According to DFT (r2SCAN), AsTe₅Zr₄ in C2/m, monoclinic has a shear modulus of elasticity of 36 GPa and an E of 88 GPa. At the DFT (r2SCAN) level, the (001) surface of Br₂₄Cs₁₆Hg₇I₈Mg in Cm, monoclinic shows a γ_surf of 0.07 J/m2. According to HSE06+D3, Ga36TeSe35 in P3m1 has an atomic volume of 23.8 Å^3/atom. At the r2SCAN+rVV10 level, FeVTe2 in Pmna (remark: the magnetic order is undecided) shows a largest atom-resolved magnetic moment of 2.89 Bohr magnetons, a magnetic polarization J of 0.00 T and a magnitude of the spin polarisation of the Fermi-level density of states of 0.00 %. At the r2SCAN+rVV10 level, B₂OsSc in Pnma, orthorhombic shows a γ (most stable face and termination) of 2.58 J/m2. At the HSE06+D3 level, a neutral Se monovacancy (V_Se) in SbSe₂ in C2/m, monoclinic (Se-rich conditions) shows a formation energy E_f of 0.68 eV. According to DFT (r2SCAN), ZnSnSb2 in I-42d has a shear modulus of elasticity of 27 GPa and an E of 68 GPa. According to r2SCAN+rVV10, the (001) surface of As₄Fe₃Ni in Pm, monoclinic has a γ_surf of 1.40 J/m2. At the DFT (r2SCAN) level, the (110) surface of Ta₄W in I4/m, tetragonal shows a work function of 3.86 eV. According to hybrid DFT (HSE06), Na₂O₃Zr in C2/c, monoclinic has a calculated smallest direct gap of 5.53 eV, a calculated band gap with SOC of 5.43 eV, a density ρ of 4.24 g/cm³ and a signed distance to the hull of all other phases (positive above) of 52 meV per atom. As measured, Na2O3Zr (hexagonal) has a density of 4 g/cm³. According to r2SCAN+D4, the (0001) surface of CuS₄Ta₂ in P3m1, trigonal has a γ_surf of 0.15 J/m2. At the an estimate of Ce³⁺'s light (r2SCAN+U ΔSCF and a learned potential's force constants) level, Ga₅HfLa₃O₁₄ in P321, trigonal shows a predicted Stokes shift ΔS of the Ce³⁺ activator of 0.37 eV and an estimated FWHM of each of the two Ce³⁺ emission bands at 300 K of 241 meV. According to DFT (r2SCAN), Li₂₄MoNb₇O₃₂ in Cm, monoclinic has a bulk modulus B_0 of 104 GPa. At the DFT (r2SCAN) level, AsCeNRh in P4/nmm, tetragonal shows a shear modulus of elasticity of 54 GPa and an E of 137 GPa. According to r2SCAN+rVV10, CuSb₃Sn₂ in Cc, monoclinic has an atomic volume of 31.2 Å^3/atom. According to DFT (r2SCAN), GeO₄Zr in P4̄2₁m, tetragonal has a density ρ of 5.69 g/cm³, a signed distance to the hull of all other phases (positive above) of 142 meV per atom and a crystal binding energy relative to isolated atoms of 6.12 eV atom⁻¹. According to G0W0 with spin-orbit coupling, Bi2SeS2 in Pnma has a calculated energy gap of 1.25 eV. According to DFT (r2SCAN), the (001) surface of HgO₇P₂Pd in C2/c, monoclinic has a γ_surf of 0.57 J/m2. At the DFT (r2SCAN) level, KLiSe in P4/nmm, tetragonal (spin polarization neglected) shows a calculated energy gap of 3.22 eV. According to r2SCAN+rVV10, BaCaPb in Pnma, orthorhombic has a net magnetic moment μ of 0.00 Bohr magnetons per atom. According to DFT (PBEsol), the (111) surface of NiRh₃ in I4/mmm, tetragonal has a γ_surf of 2.64 J/m2. According to r2SCAN+rVV10, SbSc₆Se₄ in Cmcm, orthorhombic has a formation enthalpy of -1.56 eV atom⁻¹. According to r2SCAN+rVV10, a neutral Cd monovacancy (V_Cd) in Cd₄SSeTe₂ in I4̄, tetragonal (Cd-rich conditions) has a formation energy E_f of 2.91 eV. According to DFT (PBEsol), NbS in P6̄m2, hexagonal (face: (0 0 1)) (remark: with most of the surface rearranged) has a weighted surface energy of the Wulff shape of 1.26 J/m2, a Wulff area fraction of the main facet family of 57 %, a flatness of the crystal's equilibrium form of 1, an elongation of the equilibrium crystal shape of 1.08, a Wulff shape sphericity Ψ of 0.97 and an energy of formation for a particle 5 nanometres in size of -0.941 eV atom⁻¹. At the r2SCANh level, Bi₁₆LaO₄₈Sc₁₅ in R3, rhombohedral shows an atomic volume of 14.0 Å^3/atom. According to DFT (r2SCAN), the (303̄1) surface of Ti₂Zr in P6/mmm, hexagonal has a work function of 3.21 eV. According to r2SCAN+rVV10, Ag₂Se₂SnTe in Cmc2₁, orthorhombic has a bulk modulus B_0 of 47 GPa. According to DFT (r2SCAN), Co₈MoRh₁₅S₃₂ in R3̄m, rhombohedral has a bulk modulus B_0 of 103 GPa. At the DFT (r2SCAN) level, Al₇₂N₂₃O₇₂Sb in P3m1, trigonal shows a net magnetic moment μ of 0.00 Bohr magnetons per atom. At the RPA, on RPBE's structures level, the (0001) surface of PdTe2 in P-3m1 (sites: 1) shows an OH adsorption energy (RPA) of 0.99 eV, an OOH adsorption energy (RPA) of 4.27 eV and an OH adsorption energy minus OOH adsorption energy in the random phase approximation of -3.27 eV. According to G0W0 from HSE06, Hg₄MgTe₅ in I4̄, tetragonal (start: HSE06) has a lowest direct QP gap from one-shot GW starting from HSE06 of 0.77 eV and an excess of the smallest direct quasiparticle bandgap over the fundamental one in one-shot GW from HSE06 of 0.00 eV. According to r2SCAN+D4, PtS₇V₂ in C2/m, monoclinic has a formation enthalpy of -0.66 eV atom⁻¹.